[optB86b-vdW] V2CGa in R-3m: volume per atom = 11.9 Å³/atom